Calculated properties

transition-state theory on optB88-vdW//r²SCAN+rVV10 gives HfCl4 adsorbed on a full inhibitor layer of acetylacetone (enol) (bound by Hacac + OH* → C5H7O2* + H2O; 3.3 per nm²) on amorphous HfO₂ surface bearing 6.7 OH groups per nm² (surface cell area 1.19 nm², p = 10 Pa) (remark: not checked against measurements; one patch of a glass that a learned potential made; the adsorbed precursor has a lower state, perhaps behind a barrier; with estimated vibrations) a log10(equilibrium coverage) of the molecularly adsorbed species at 250 °C, as a fraction of sites and with reactions neglected of -7.5.

transition-state theory on optB88-vdW//r²SCAN+rVV10 gives the reaction [C3H4F3S]* + Hf(NMe2)4 → NMe2* + [C3H4F3S]Hf(NMe2)3 (Hf(NMe2)4 = tetrakis(dimethylamido)hafnium) at a full inhibitor layer of CF3C2H4SH (bound by CF3C2H4SH → C3H4SF3* + ½ H2; 6.1 per nm²), less one molecule per cell, on clean W(110) surface (surface cell area 1.48 nm², p = 10 Pa) (remark: not checked against measurements; an inhibitor lifts off the surface, over an unknown barrier; from a constrained structure, not a true saddle; the final products' energy is unknown; the reference layer relaxed to a lower form; with estimated vibrations) a log10 of the net rate per site in s⁻¹ at 150 °C, for this reaction in the absence of competing ones of -79.5, a log10 of the net rate per site in s⁻¹ at 250 °C, for this reaction in the absence of competing ones of -65.6 and a log10 of the net rate per site in s⁻¹ at 350 °C, for this reaction in the absence of competing ones of -56.1.

transition-state theory on optB88-vdW//r²SCAN+rVV10 gives tricarbonyl(trimethylenemethane)ruthenium adsorbed on a full inhibitor layer of trimethoxy(phenyl)silane (bound by SiPh(OMe)3 → SiC8H11O2* + CH3O*; 1.1 per nm²) on pristine TiN(100) (surface cell area 1.78 nm², p = 10 Pa) (remark: not checked against measurements; the adsorbed precursor has a lower state, perhaps behind a barrier; with estimated vibrations) a log10(equilibrium coverage) of the molecularly adsorbed species at 250 °C, as a fraction of sites and with reactions neglected of -6.3.

transition-state theory on optB88-vdW//r²SCAN+rVV10 predicts that bis(ethylbenzene)molybdenum adsorbed on dried amorphous SiO2, with strained, exposed Si and 1.4 free OH per nm² (1.45 nm² cell) (remark: not checked against measurements; one patch of a glass that a learned potential made; the slab has a lower form) has an Arrhenius E_des for intact molecular desorption at 250 °C of 1.20 eV, a log10 of the molecular desorption rate constant in s⁻¹ at 150 °C of 4.7, a log10 of the molecular desorption rate constant in s⁻¹ at 250 °C of 7.5, a log10 of the molecular desorption rate constant in s⁻¹ at 350 °C of 9.3 and a log10 of the molecular desorption rate constant in s⁻¹ at 450 °C of 10.6.

optB88-vdW//r²SCAN+rVV10 gives the reaction RuO4 → RuO3* + O* at a full inhibitor layer of butyl(dimethylamino)dimethylsilane (bound by SiMe2(nBu)(NMe2) → SiC8H20N* + ½ H2; 1.3 per nm²), less one molecule per cell, on clean Cu(111) surface (1.48 nm² of surface per supercell) (remark: not checked against measurements) a saddle-point energy relative to the isolated reactants of -2.18 eV, an energy barrier with respect to the adsorbed state of 0.77 eV, an ETS(inhibited) − ETS(uninhibited), each at its best site of -0.28 eV and a ΔE_rxn (separated reactants → adsorbed products) of -2.54 eV.

r²SCAN+rVV10 predicts that the reaction Hf(NEtMe)4 → C12H31HfN4* + H* (by C-H scission; Hf(NEtMe)4 = tetrakis(ethylmethylamido)hafnium) on Ru(0001), with a full layer of H in fcc hollows (1.01 nm² cell) (remark: this method missed its lab check on barriers; crowded by its periodic images) has an energy barrier with respect to the adsorbed state of 1.08 eV and a saddle-point energy relative to the isolated reactants of -0.17 eV.

transition-state theory on optB88-vdW//r²SCAN+rVV10 predicts that tetrakis(dimethylamido)hafnium adsorbed on a full inhibitor layer of (dimethylamino)trimethylsilane (bound by SiMe3(NMe2) + H* → SiC3H9* + C2H7N; 3.4 per nm²) on Si(100)-(2×1), with one OH and one H on each dimer, and every OH on the same side of the row (1.18 nm² cell, gas at 10 Pa) (remark: not checked against measurements; with estimated vibrations) has a log10(equilibrium coverage) of the molecularly adsorbed species at 250 °C, as a fraction of sites and with reactions neglected of -8.4.